DFT results

| Crystal | Space group | System | Theory | Remark | Result | experiment |
|---|---|---|---|---|---|---|
| Si2C3 | I-4m2 | +2.4% uniaxial strain along [001] | DFT (r2SCAN) | - | electron effective mass m* 0.37 m₀ | - |
| B1 YN | - | - | DFT (r2SCAN) | - | computed bandgap 0.61 eV | band gap = 1.5 eV |
| Zn2HgCdS4 | P1 | Cm order with 54% unlike pairs | DFT (PBEsol) | - | relative energy taking the Cm atomic ordering with 46% unlike-species pairs as zero -21.23 meV/atom | - |
| MgSnF4 | Pmn21 | on the lattice of MgGeF4 | HSE06@PBE | - | computed minimum direct band gap 4.684 eV | - |
| InGaAs2 | P3m1 | -0.8% biaxial strain in the (0001) plane | MACE-MPA-0 (machine-learned potential) | - | mean atomic volume 26.5 A^3/atom | - |
| SnBaO2S | P4/mmm | - | DFT (PBE) | - | mean atomic volume 18.5 A^3/atom | - |
| NbWSe3Te | P3m1 | +2% biaxial strain in the (0001) plane | r²SCAN+rVV10 | - | density of states within about 0.2 eV of the Fermi energy 0.504 states/eV per atom | - |
| VTa2O6 | P-421m | - | DFT (PBE) | - | D_calc 8.009 g/cm^3; mean NN distance 1.962 Å; lattice parameter a 4.790 Å; unit cell dimension c 9.197 Å | - |
| AlB3N2P2 | Pmm2 | - | MACE-MPA-0+D3(BJ) (machine-learned potential) | - | mean atomic volume 13.2 A^3/atom | - |
| Fe2ScAlO6 | R3 | - | mBJ | - | computed minimum direct band gap 2.530 eV | - |
| SnBa3O4 | - | freestanding sheet | LAK | doubtful | E_vac − E_VBM 3.69 eV | - |
| Bi3AsO7 | P-1 | - | SevenNet-0+D3(BJ) (machine-learned potential) | - | lowest zone-center optical phonon frequency (negative if imaginary) 43.75 cm⁻¹ | - |